A Ga atom (bonded to 5 O; to 6 O without the defect; 3.73 Å from the defect) at an O vacancy (charge 0; the missing O was bonded to 3 In and 1 Ga; nearest metals Ga at 1.6 Å, In at 1.8 Å, In at 2.6 Å, In at 2.7 Å and Ga at 3.2 Å) in amorphous indium gallium zinc oxide with an atomic ratio of In:Ga:Zn = 1:4:1 was studied in DFT (r2SCAN) (remark: not checked against measurements; a learned potential made the glass; with the core hole its sign may differ), where its initial-state contribution to the Ga 1s binding energy shift from the average over Ga atoms in the defect-free film equals 0.05 eV and its initial-state Ga 1s core-level shift (CLS) from the same atom's binding energy in the pristine structure equals 0.19 eV.
A Ga atom (bonded to 4 O; to 5 O without the defect; 2.06 Å from the defect) at an O vacancy holding one H (charge +1; as H on metal; the missing O was bonded to 1 In, 1 Ga and 2 Zn; nearest metals Zn at 1.9 Å, Zn at 2.0 Å, Ga at 2.1 Å, In at 2.4 Å and In at 3.3 Å) in amorphous In-Ga-Zn oxide (In:Ga:Zn = 2:3:1) was studied in DFT (r2SCAN) (remark: not checked against measurements; a learned potential made the glass; without the cell's charged background, about 0.2 eV higher per unit of positive charge; with the core hole its sign may differ), where its initial-state contribution to the Ga 1s binding energy shift from the average over Ga atoms in the defect-free film equals 0.50 eV and its initial-state Ga 1s core-level shift (CLS) from the same atom's binding energy in the pristine structure equals 0.27 eV.
A Ga atom (bonded to 4 O; 2.94 Å from the defect) at an O vacancy holding one H (charge -1; as H on metal; the missing O was bonded to 2 In, 1 Ga and 1 Zn; nearest metals Zn at 2.0 Å, In at 2.2 Å, In at 2.3 Å, Ga at 2.5 Å and Ga at 3.3 Å) in amorphous indium gallium zinc oxide with an atomic ratio of In:Ga:Zn = 4:1:1 was studied in DFT (r2SCAN) (remark: not checked against measurements; a learned potential made the glass; it may ionize in a larger cell; metals trap two of the electrons, and in HSE06 such forms are almost never as stable as charge +1; without the cell's charged background, about 0.2 eV higher per unit of positive charge; with the core hole its sign may differ), where its initial-state contribution to the Ga 1s binding energy shift from the average over Ga atoms in the defect-free film equals -0.07 eV and its initial-state Ga 1s core-level shift (CLS) from the same atom's binding energy in the pristine structure equals -0.10 eV.
Within DFT (r2SCAN), a Ga atom (bonded to 4 O; 3.72 Å from the defect) at an O vacancy (charge 0; the missing O was bonded to 4 Zn; nearest metals Zn at 1.4 Å, Zn at 1.4 Å, Zn at 1.7 Å, Zn at 3.1 Å and Zn at 3.4 Å) in amorphous Ga-Zn oxide (Ga:Zn = 1:2) (remark: not checked against measurements; a learned potential made the glass; with the core hole its sign may differ) is found to have an initial-state contribution to the Ga 1s binding energy shift from the average over Ga atoms in the defect-free film of -0.12 eV and an initial-state Ga 1s core-level shift (CLS) from the same atom's binding energy in the pristine structure of -0.08 eV.
A Ga atom (bonded to 5 O; to 4 O without the defect; 2.47 Å from the defect) at interstitial H (charge +1; as a hydroxyl; nearest metals Ga at 2.5 Å, Ga at 2.6 Å, In at 2.8 Å, Ga at 2.8 Å and In at 2.9 Å) in amorphous ternary oxide containing indium and gallium in a mole ratio of 1 to 5 was studied in DFT (r2SCAN) (remark: not checked against measurements; a learned potential made the glass; without the cell's charged background, about 0.2 eV higher per unit of positive charge; with the core hole its sign may differ), where its initial-state contribution to the Ga 1s binding energy shift from the average over Ga atoms in the defect-free film equals 0.27 eV and its initial-state Ga 1s core-level shift (CLS) from the same atom's binding energy in the pristine structure equals 0.38 eV.
Within DFT (r2SCAN), a Ga atom (bonded to 5 O; 3.52 Å from the defect) at an O vacancy holding one H (charge -1; as H on metal; the missing O was bonded to 2 In and 2 Ga; nearest metals Ga at 1.9 Å, In at 2.1 Å, In at 2.2 Å, Ga at 2.3 Å and Ga at 3.6 Å) in amorphous ternary oxide containing indium and gallium in a mole ratio of 1 to 1 (remark: not checked against measurements; a learned potential made the glass; metals trap two of the electrons, and in HSE06 such forms are almost never as stable as charge +1; without the cell's charged background, about 0.2 eV higher per unit of positive charge; with the core hole its sign may differ) is found to have an initial-state contribution to the Ga 1s binding energy shift from the average over Ga atoms in the defect-free film of -0.47 eV and an initial-state Ga 1s core-level shift (CLS) from the same atom's binding energy in the pristine structure of -0.06 eV.
Within DFT (r2SCAN), a Ga atom (with a share of the trapped electrons; neighbours O at 1.86, 1.88 and 1.90 Å; nearest metal Ga at 2.43 Å; 4.04 Å from the defect) at interstitial H (charge -1; as a hydroxyl; nearest metals Ga at 2.5 Å, Ga at 2.5 Å, Ga at 2.6 Å, Ga at 3.0 Å and Ga at 3.1 Å) in amorphous Ga-Zn oxide (Ga:Zn = 2:1) (remark: not checked against measurements; a learned potential made the glass; metals trap two of the electrons; includes a lasting rearrangement of the glass; without the cell's charged background, about 0.2 eV higher per unit of positive charge; with the core hole its sign may differ) is found to have an initial-state contribution to the Ga 1s binding energy shift from the average over Ga atoms in the defect-free film of -0.07 eV and an initial-state Ga 1s core-level shift (CLS) from the same atom's binding energy in the pristine structure of 0.10 eV.
Within DFT (r2SCAN), a Ga atom (bonded to 5 O; 3.82 Å from the defect) at interstitial H (charge -1; as H on metal; nearest metals In at 1.8 Å, Ga at 1.9 Å, Ga at 2.6 Å, In at 2.7 Å and Ga at 3.2 Å) in amorphous ternary oxide containing indium and gallium in a mole ratio of 1 to 2 (remark: not checked against measurements; a learned potential made the glass; usually not the lowest form at this charge; without the cell's charged background, about 0.2 eV higher per unit of positive charge; with the core hole its sign may differ) is found to have an initial-state contribution to the Ga 1s binding energy shift from the average over Ga atoms in the defect-free film of 0.00 eV and an initial-state Ga 1s core-level shift (CLS) from the same atom's binding energy in the pristine structure of -0.03 eV.
A Ga atom (bonded to 4 O; 2.83 Å from the defect) at interstitial H (charge -1; as a hydroxyl; nearest metals Ga at 2.4 Å, In at 2.7 Å, In at 2.8 Å, Ga at 2.8 Å and In at 3.0 Å) in amorphous In-Ga oxide (In:Ga = 2:1) was studied in DFT (r2SCAN) (remark: not checked against measurements; a learned potential made the glass; it may ionize in a larger cell; metals trap two of the electrons, and in HSE06 such forms are almost never as stable as charge +1; without the cell's charged background, about 0.2 eV higher per unit of positive charge; with the core hole its sign may differ), where its initial-state contribution to the Ga 1s binding energy shift from the average over Ga atoms in the defect-free film equals 0.17 eV and its initial-state Ga 1s core-level shift (CLS) from the same atom's binding energy in the pristine structure equals 0.12 eV.
Within DFT (r2SCAN), a Ga atom (bonded to 5 O; 3.24 Å from the defect) at an O vacancy with one H 2.4 Å away (charge -1; as H on metal; the missing O was bonded to 4 Ga; the metals nearest to the vacant site are Ga at 1.2 Å, Ga at 1.5 Å, Ga at 3.2 Å, Ga at 3.4 Å and Ga at 3.4 Å) in amorphous Ga2O3 (remark: not checked against measurements; a learned potential made the glass; metals trap two of the electrons; without the cell's charged background, about 0.2 eV higher per unit of positive charge; with the core hole its sign may differ) is found to have an initial-state contribution to the Ga 1s binding energy shift from the average over Ga atoms in the defect-free film of 0.11 eV and an initial-state Ga 1s core-level shift (CLS) from the same atom's binding energy in the pristine structure of -0.04 eV.
A Ga atom (with a share of the trapped electrons; neighbours O at 1.89, 1.93 and 1.95 Å; nearest metal Zn at 2.55 Å; 2.29 Å from the defect) at interstitial H (charge -1; as a hydroxyl; nearest metals Ga at 2.3 Å, Zn at 2.3 Å, Zn at 2.6 Å, Zn at 2.7 Å and Zn at 2.8 Å) in amorphous indium gallium zinc oxide with an atomic ratio of In:Ga:Zn = 1:3:6 was studied in DFT (r2SCAN) (remark: not checked against measurements; a learned potential made the glass; metals trap two of the electrons, and in HSE06 such forms are almost never as stable as charge +1; without the cell's charged background, about 0.2 eV higher per unit of positive charge; with the core hole its sign may differ), where its initial-state contribution to the Ga 1s binding energy shift from the average over Ga atoms in the defect-free film equals 0.04 eV and its initial-state Ga 1s core-level shift (CLS) from the same atom's binding energy in the pristine structure equals -0.05 eV.
Within DFT (r2SCAN), a Ga atom (bonded to 4 O; 2.25 Å from the defect) at an O vacancy (charge +2; the missing O was bonded to 3 Ga; nearest metals Ga at 1.8 Å, Ga at 1.8 Å, Ga at 2.3 Å, Zn at 3.3 Å and Zn at 3.4 Å) in amorphous ternary oxide containing gallium and zinc in a mole ratio of 1 to 1 (remark: not checked against measurements; a learned potential made the glass; includes a lasting rearrangement of the glass; without the cell's charged background, about 0.2 eV higher per unit of positive charge; with the core hole its sign may differ) is found to have an initial-state contribution to the Ga 1s binding energy shift from the average over Ga atoms in the defect-free film of 0.33 eV and an initial-state Ga 1s core-level shift (CLS) from the same atom's binding energy in the pristine structure of -0.20 eV.